Computed values

## LaFe4Cm3O12 (space group Pm)
r2SCAN+U results
mean electron effective mass: 11.00 m_e

## GdO(IO3) (space group Pca21)
r2SCAN+rVV10 results
mean electron effective mass: 0.96 m_e

## Hg5I2 (space group C2/m)
r2SCAN+rVV10 results
mean electron effective mass: 0.10 m_e

## KNaSe5 (space group Cm)
r2SCAN+rVV10 results
mean electron effective mass: 0.36 m_e

## AgNbO3 (space group R3c)
DFT (r2SCAN) results
mean electron effective mass: 1.30 m_e

## Cs2Rb2BeSb2 (space group R-3m)
r2SCAN+rVV10 results
mean electron effective mass: 0.36 m_e

## Rb2RhCl2F4 (space group I4/mmm)
DFT (r2SCAN) results
mean electron effective mass: 33.00 m_e

## RbPdH2F8 (space group P-1)
DFT (r2SCAN) results
mean electron effective mass: 7.90 m_e

## La2TeO6 (space group P212121)
DFT (r2SCAN) results
mean electron effective mass: 0.75 m_e

## K2CeYS4 (space group P2/m)
r2SCAN+rVV10 results
mean electron effective mass: 0.81 m_e

## RbAgInBr6 (space group C2)
r2SCAN+rVV10 results
mean electron effective mass: 8.00 m_e

## Na3Yb2CrO6 (space group C2/m)
r2SCAN+U results
mean electron effective mass: 27.00 m_e

## Na3PrTm2S6 (space group C2/m)
DFT (r2SCAN) results
mean electron effective mass: 0.57 m_e

## Na6InF12 (space group R-3)
DFT (r2SCAN) results
mean electron effective mass: 3.80 m_e

## C12H13N5O5 (space group P21)
r2SCAN+rVV10 results
mean electron effective mass: 2.10 m_e

## BiTe2 (space group C2/m)
r2SCAN+rVV10 results
mean electron effective mass: 0.17 m_e

## Li4Fe2O5 (space group Cmmm)
r2SCAN+U results
mean electron effective mass: 8.20 m_e

## C16H19FO (space group P21)
r2SCAN+rVV10 results
mean electron effective mass: 7.60 m_e

## MgCdSn2P4 (space group I-4)
r2SCAN+rVV10 results
mean electron effective mass: 0.14 m_e

## Cs2TlZn2F7 (space group I4/mmm)
DFT (r2SCAN) results
mean electron effective mass: 0.59 m_e

## PbI2 (space group P63mc)
r2SCAN+rVV10 results
mean electron effective mass: 0.38 m_e

## Rb3Mn2PaO8 (space group C2)
r2SCAN+U results
mean electron effective mass: 12.00 m_e

## Ca2MnTe3 (space group Cmcm)
r2SCAN+rVV10 results
mean electron effective mass: 0.59 m_e

## NaPuCl6 (space group P-31m)
r2SCAN+rVV10 results
mean electron effective mass: 23.00 m_e